Calculated properties

crystal	symmetry	functional	bulk modulus B0 [GPa]
Zr6CN3	C2	DFT (PBEsol)	187